HSE06@PBE gives a 2D sheet of Pb₄SSe₂Te (Cm, No. 8) (number of layers: 1) a calculated band-gap energy of 1.56 eV.

HSE predicts that SbAsTa₂O₈ (Pnn2, No. 34) (remark: doubtful: the step to a band edge, which was taken from another method's bands, may not hold here) has a calculated band-gap energy of 4.18 eV.

As measured, WS2 (R3m) has an optical gap of 2.07 eV (3R). HSE06@PBE predicts that 3R-WS₂ has a calculated band-gap energy of 1.35 eV.

GGA-PBE gives a film with its surfaces parallel to the (101̄0) planes of CdSe (film thickness ~8 Å) a calculated band-gap energy of 1.33 eV.

B3LYP predicts that SnGeTeSe (Pm, No. 6) has a calculated band-gap energy of 1.12 eV.

HSE03 gives LiAgCl₂ (R3̄m, No. 166) a calculated band-gap energy of 3.82 eV.

GGA-PBEsol predicts that the (001) surface of CoCu (P2/m) (6.1 Å film) has a calculated band-gap energy of 0.00 eV.

PBE0@PBE gives CaC₂-II(010) surface (8.2 Å thick layer) a calculated band-gap energy of 4.27 eV.

r2SCAN+D4 predicts that AgP₂(001) surface (P2₁/c, No. 14) (7.2 Å thick layer) (remark: doubtful: the gap is so narrow that the bands may be crossed or inverted) has a calculated band-gap energy of 0.05 eV.

GGA-PBE gives the (110) surface of Ba3Sr (Fm-3m) (13.7 Å film) a calculated band-gap energy of 0.00 eV.

When TiHfO4 (orthorhombic, Pbcn) is measured, the optical gap is 3.42 eV (nanostructure, nanocrystalline sputtered film, allowed indirect transition, optical transmission). rSCAN gives TiHfO₄ (Pmmm, No. 47) a calculated band-gap energy of 2.19 eV.

HSE06@PBE predicts that the (001) surface of InI (Cmcm) (7.0 Å film) has a calculated band-gap energy of 2.52 eV.

HSE06@PBE gives zinc-blende HfC (F-43m) a calculated band-gap energy of 1.01 eV.

revPBE gives GaAl₂B₃N₃P₃ (P31m, No. 157) a calculated band-gap energy of 0.94 eV.

HSE predicts that V₃Nb₃As₂ (R32, No. 155) has a calculated band-gap energy of 0.00 eV.

optB86b-vdW gives PbSnSe2Te (R3m) a calculated band-gap energy of 0.00 eV.